Computed values

DFT-r2SCAN gives Ag at an Ti site in a-Ti₄₂Si₈N₅₀ (mean value over the sites sampled) (remark: not checked against measurements; a learned potential made the glass; other atoms move most in some hops; only 2 sites gave a value; sites were chosen for an easy hop of the host's atom) an activation energy of the vacancy hop relative to Ti's own (barrier difference less binding) of -0.43 eV.
r2SCAN+rVV10 predicts that the etch step *HfF4 + *O + HF(g) + HF(g) → *HfF4-F + *O-H + HF(g) (HF splitting its H-F bond over HfF4 and O, with a second HF as the proton's relay) on HfO₂(1̄11) (monoclinic, fluorinated surface, 18.3 F/nm²) (initial first coordination shell of one Hf: O at 1.96, 1.98, 2.22 Å and F at 2.01, 2.05, 2.14, 2.34 Å, in-plane cell area 1.31 nm²) (remark: the surface is metastable, as it has a lower form) has a length of the new Hf-F bond in the product of 1.96 Å and a length of the new O-H bond in the product of 1.00 Å.
rev-vdW-DF2 predicts that the band of the Al-C stretch of CH3 bonded to Al (mixed with the rock of CH3 bonded to Al; one mode per cell) at the reacting site before the step Cl* + AlMe2* → AlMe2Cl (earlier: AlMe2Cl monomer dissociates at its bond to Cl) on adsorbate-free Ir(111) (cell area 1.0 nm²) (remark: such values missed their lab check in r2SCAN+rVV10) has a harmonic wavenumber of 667 cm-1.
ωB97X-D3(BJ) predicts that gaseous MoO(CH3C(O)O)Cl3 has a dipole moment of 2.63 D.
DFT-HSE06 predicts that the La-vacancy pair (La(Hf)–V(O)) in HfSiO₄ (I4₁/amd) (most stable geometry for each charge state) (remark: not checked against measurements) has a transition level above the valence band top at a hydrostatic volume change of -1.5% (+1/-1) of 3.689 eV, a transition level above the valence band top at a hydrostatic volume change of +1.5% (+1/-1) of 3.725 eV, a transition level above the valence band top at -2% biaxial strain in the (001) plane (+1/-1) of 3.753 eV, a transition level above the valence band top at +2% biaxial strain in the (001) plane (+1/-1) of 3.679 eV, a transition level above the valence band top at -1% strain under uniaxial stress along [100] in the most favourable orientation (+1/-1) of 3.702 eV and a transition level above the valence band top at +1% strain under uniaxial stress along [100] in the most favourable orientation (+1/-1) of 3.696 eV.
optB86b-vdW on r2SCAN geometries gives vacancy-mediated migration of Be in Al₂Pt (Fm3̄m) (at an Al lattice site with a paired Al vacancy, rich limits bounded by the pure elements or by spontaneously forming vacancies, no competing compounds included) (remark: the same calculation in r2SCAN missed its lab check; diffusion in real samples may be far faster) an activation energy of diffusion with equilibrium vacancies (Pt-rich) of 1.94 eV and an activation energy of diffusion with equilibrium vacancies (Al-rich) of 3.26 eV.
DFT-HSE06 predicts that the S-H pair (S(As)–Hᵢ) in GaAs (charge +1, spin 1/2, about C3v symmetry, nucleus: Ga with 1 H at 1.76 Å and 3 As at 2.42 Å, 3.36 Å from the atom with the most spin) (remark: this charge is never the stable one; the isotropic part lacks core polarization) has an isotropic ⁶⁹Ga hyperfine coupling a of 423 MHz and an axial ⁶⁹Ga hyperfine coupling b (A∥ = a + 2b) of 89.1 MHz.
TASK on r2SCAN geometries gives rutile GeO2 (P42/mnm) with Zr on 6.25% of the Ge sites (2.2×10²¹ cm⁻³) (periodic array of neutral dopants, at the undoped r2SCAN lattice, no spin-orbit coupling) (remark: not checked against measurements) a number of free carriers per dopant in the host's bands of 0.00.
DFT-PBEsol gives Y-doped tetragonal (P42/nmc) Hf₀.₅Zr₀.₅O₂ with Y on 12.5% of cation sites and compensating vacancies on 3.12% of O sites (-2% biaxial strain relative to the polar phase's (001) plane, lowest-energy orientation for this phase, one Hf₁₄Zr₁₄Y₄O₆₂ SQS cell) (remark: the same calculation in r2SCAN+rVV10 missed its lab check) an energy relative to the polar Pca21 film of -25.4 meV per formula unit.
DFT-r2SCAN predicts that C migration by the interstitial mechanism in NbSi2 (P6222) (at the highest saddle for diffusion in three dimensions, C next to 2 Si and 1 Nb) has a shortest C-Si distance of 1.76 Å, a shortest C-Nb distance of 2.06 Å, a distance of C from the nearest ideal Si site of 1.22 Å and a length of C's hop of 1.07 Å.
PBEsol on HSE06 geometries predicts that Pt substituting for Al (Pt(Al)) in AlN (charge +2, spin 1/2, about Cs symmetry, nucleus: N with 4 Al at 1.86 to 1.91 Å, 4.78 Å from the atom with the most spin, mean of 2 alike) has an isotropic ¹⁴N hyperfine coupling a of 2.40 MHz, an axial ¹⁴N hyperfine coupling b (A∥ = a + 2b) of 1.24 MHz, a quadrupole coupling eQVzz/h of ¹⁴N of 0.04 MHz and a net spin on the atom (in its Voronoi cell) of 0.023 electrons.
HSE06 ΔSCF on r2SCAN+rVV10 geometries gives a surface Al atom (bonded to 4 O, and to O of the adsorbate; 0.7 Å below the adsorbate-free surface's top heavy atom) beside intact adsorbed acetic acid on OH-terminated α-Al₂O₃(11̄02) with terminal and bridging OH densities of 4.1 and 4.1 nm⁻², respectively (surface coverage 0.82 nm⁻²) (remark: a bond of the surface opens) a core-level Al 2p3/2 binding-energy shift (relative to the substrate's own line) of 0.80 eV.
B3LYP-D4/C-PCM gives the second intermediate in the aqueous cleavage of the Si-As bond of SiF3-AsH2 (a cluster model of arsenic-doped silicon) by F⁻ (3 further explicit waters, etchant at 1 mol/L, associative path; at this point: adduct) a Si-As distance (bond to the leaving group) of 2.467 Å, a Si-O distance (new bond) of 1.977 Å and an angle between the new bond and the bond to the leaving group of 91 degrees.
DD-r2SCAN predicts that the O self-interstitial (Oᵢ) in baddeleyite (ZrO₂) (total spin moment of 0 μB in the +2 charge state and 1 μB in the +1 charge state) (remark: one charge is never the lowest (negative U)) has a transition level above valence band (+2/+1) of 1.25 eV and a transition level below conduction band (+2/+1) of 4.76 eV.
HSE06 on r2SCAN+rVV10 geometries gives vacancy-compensated Tm-doped ZrO₂ (monoclinic, P21/c) with 18.8% Tm on cation sites and 4.69% vacancies on O sites (fully relaxed, single Zr₂₆Tm₆O₆₁ SQS) (remark: not checked against measurements; the polar phase is strongly distorted; the monoclinic phase is strongly distorted) an energy relative to the polar Pca21 phase of -30.1 meV per formula unit.
r2SCAN+rVV10 with HSE06 band edges predicts that Pt substituting for Cd (Pt(Cd)) in wurtzite CdSe (P6₃mc) has a zero phonon line (electron capture at charge +1) of 0.95 eV, a relaxation energy (electron capture at charge +1) of 0.28 eV, a mean phonon energy (electron capture at charge +1) of 16 meV, a lower bound on the Huang Rhys factor (electron capture at charge +1) of 17.0, a classical barrier to nonradiative capture (electron capture at charge +1) of 0.41 eV and an emission width at 300 K (electron capture at charge +1) of 0.29 eV.
r2SCAN+rVV10 predicts that the reaction Si-O + CH3OH → Si-OCH3 + H-O of one molecule with one Si-O bond in BPSG dielectric containing three boron and two phosphorus atoms per 14 silicon atoms (represented by Si₂₈B₆P₄O₇₅) (at one 1.63 Å bond picked for a low transition state, with the attacked Si bonded to 4 O, and the leaving O to 1 P and 1 Si at an angle of 151° to the bond, with the molecule beside it, before it reacts) (remark: the glass is a bond-switching model) has a Bader charge of the attacked Si of 3.27 e, a Bader charge of the leaving O of -1.60 e, a Bader charge of the molecule's O of -1.20 e and a Bader charge of the transferred H of 0.65 e.
ωB97X-D3(BJ) predicts that the homogeneous gas-phase protolytic reaction between TaCl₂F₃ and HCl producing TaCl₃F₂ and HF has an activation entropy at 298 K and 1 bar (from separated reactants, singlet path) of -151.3 J/(mol K) and a zero-point contribution to the activation enthalpy (from separated reactants, singlet path) of 1.0 kJ/mol.
PBE0-D3(BJ) on r2SCAN+rVV10 geometries predicts that the reaction Si-Si + H2S → Si-SH + H-Si of one molecule with one Si-Si bond in a-Si:H with 10 at.% H (H₁₂Si₁₀₈ model) (d(Si–Si) = 2.29 Å for a single typical bond, attacked Si: 1 H, 3 Si, leaving Si: 4 Si at 103/113/123° to the bond) (remark: not checked against measurements; a learned potential made the glass; some cells of the glass have a lower form) has an energy of the molecule beside the bond before it reacts (relative to the free gas and the empty glass) of 0.10 eV.
HISS predicts that V_O–S complex near the a-SiO₂/a-InGaZnO₄ interface (in the amorphous SiO₂, 5.6 Å away from interface 1) (remark: one site in one model; a lower state of another sort isn't counted; not checked against measurements) has a binding energy (positive if bound) relative to a free S atom (Fermi level at mid-gap of amorphous InGaZnO4) of 1.32 eV and a binding energy (positive if bound) relative to a free S atom (Fermi level at the CBM of amorphous InGaZnO4) of 3.46 eV.
ωB97M-V/SMD//B3LYP-D4 predicts that the reaction of aqueous H₂PO₄⁻ with the arsenic-doped oxide model cluster Si(OH)₃-OAs(OH)₂ that breaks the Si–O bond (3 additional explicit H₂O, etchant at 1 mol L⁻¹, associative reaction path) (remark: this method missed its lab check) has a gas-phase electronic part of the Gibbs energy barrier at 25 °C of -111.2 kJ/mol, a continuum solvation part of the Gibbs energy barrier at 25 °C of 108.7 kJ/mol, a zero-point part of the Gibbs energy barrier at 25 °C of 1.8 kJ/mol, a thermal enthalpy part of the Gibbs energy barrier at 25 °C of -2.2 kJ/mol and an entropic (-TΔS) part of the Gibbs energy barrier at 25 °C of 59.6 kJ/mol.
HISS gives a Si dangling bond (backed by three Si) near the interface of Al2O3 on Si(001) (0.5 Å into the Si from interface 2, the lower (001) face of Si against Al2O3, total charge +1, reaction: Si-H → bare Si + H in a nearby bond) (remark: one path at one site in one model; the same calculation in HSE06 missed its lab check) a reverse barrier of 0.85 eV.
DFT-r2SCAN gives Tc on Si's site in β-Si3N4 (P63/m) (net spin 2 μB at charge -3 and 3 μB at charge -4, in a metastable form at charge -3) (remark: one charge is never the lowest (negative U); an unsure charge correction; this method missed its lab check) a transition level above valence band (-3/-4) of 3.23 eV and a transition level below conduction band (-3/-4) of 1.75 eV.
DFT-HSE06 predicts that Cd on Ga's site next to Sn on Ga's site in wurtzite GaN (P63mc) (charge +1, spin 1/2, about Cs symmetry, nucleus: N with 3 Ga at 1.95 Å and 1 Cd at 2.25 Å, with the most spin) has a principal ¹⁴N hyperfine value (smallest in size) of -6.88 MHz, a principal ¹⁴N hyperfine value (middle in size) of -6.90 MHz, a principal ¹⁴N hyperfine value (largest in size) of 76.1 MHz and a core-polarization part of the isotropic ¹⁴N hyperfine coupling of -28.3 MHz.
DFT-PBEsol predicts that the Ga impurity on the (100) surface of Cu (Fm3̄m) (Ga atom adsorbed at the step, Ga–Ga spacing 7.6 Å along it, steps running along [011] between 11.4 Å terraces on non-reconstructed vicinal (9 1̄ 1)) has a height above the unrelaxed step edge of -0.08 Å, an offset from the unrelaxed step edge towards the lower terrace of 2.47 Å and a shortest Ga-Cu distance of 2.46 Å.
r2SCAN with a full core hole predicts that an O atom (of a hydroxyl; neighbours Ga at 1.96 Å (which has 5 O), In at 2.23 Å (6 O); H at 0.971 Å; 0.97 Å from the defect) at interstitial H (charge +1; as a hydroxyl; nearest metals Ga at 2.5 Å, Ga at 2.7 Å, Ga at 2.7 Å, In at 2.7 Å and Ga at 3.3 Å) in amorphous In-Ga oxide (In:Ga = 1:2) (remark: such values missed their lab check; a learned potential made the glass) has a shift of the onset of the O K-edge absorption (relative to the same atom without the defect) of 1.40 eV and a shift of the centroid of the O K-edge absorption (relative to the same atom without the defect) of 0.58 eV.
one-shot HSE06 on r2SCAN+rVV10 orbitals and geometries gives a free-standing (100) slab of polar orthorhombic (Pca21) Hf₀.₅Zr₀.₅O₂ with 6 cation layers (polar axis along c, alternating Hf and Zr planes, 2 HCl adsorbed per 26 Å² surface cell on each side) (remark: not checked against measurements; the bare film is only metastable) an energy change from the bare film (per HCl taken up, negative if favorable) of -1.124 eV.
LAK on r2SCAN geometries gives an In atom (bonded to 5 O; 3.95 Å from the defect) at an O vacancy holding one H (charge +1; as H on metal; the missing O was bonded to 3 In and 1 Ga; nearest metals In at 2.1 Å, In at 2.3 Å, In at 2.3 Å, Ga at 2.4 Å and Ga at 3.7 Å) in a-In–Ga–Zn–O with cation ratio In:Ga:Zn = 3:2:1 (remark: such values missed their lab check, which had only other elements; a learned potential made the glass) a quadrupole coupling C_Q of ¹¹⁵In of 90 MHz.
rev-vdW-DF2//r2SCAN+rVV10 predicts that the reaction H(surface) + HCl(g) → Cl(surface) + H2(g) on H-capped 4H-SiC(0001̄) with 1.0 H per nm² swapped for Cl (one H on every top C before exchange) (0.98 nm² surface cell) (remark: r2SCAN+rVV10 missed its lab check on metals; on the hexagonally stacked one of this polytype's two terraces) has a mean reaction energy (from zero up to this coverage) of 0.57 eV.
DD-PBE0 on HSE06 geometries predicts that the Mg-H pair (Mg(Ga)–Hᵢ) in GaP (charge -1, spin 1/2, about Cs symmetry, nucleus: P with 1 H at 1.55 Å, 3 Ga at 2.34 to 2.49 Å and 1 Mg at 2.49 Å, 2.49 Å from the atom with the most spin) (remark: this charge is never the stable one; the isotropic part lacks core polarization) has an isotropic ³¹P hyperfine coupling a of 487 MHz and an axial ³¹P hyperfine coupling b (A∥ = a + 2b) of -23.3 MHz.
DFT-HSE06 predicts that the Ge-Ge pair (Ge(Y)–Ge(Y)) in cubic Y₂O₃ (charge +1, spin 1/2, on the Y site with 6 O at a mean 2.28 Å and the Y site with 6 O at a mean 2.28 Å, about C1 symmetry, nucleus: O with 1 Ge at 1.85 Å and 3 Y at 2.36 to 2.47 Å, 1.85 Å from the atom with the most spin) (remark: this charge is never the stable one) has a net p spin on the atom (in its PAW sphere) of 0.046 electrons.
r2SCAN+rVV10 predicts that ZrCl₄/H₂S-precovered zinc-blende ZnS(110) (one H₂S per top Zn, 33% split into SH and H) (molecular adsorption, coverage 0.82 nm⁻²) (remark: not checked against measurements; at best metastable, as a reacted form is lower in r2SCAN+rVV10) has an adsorption energy (negative if bound) of -0.96 eV.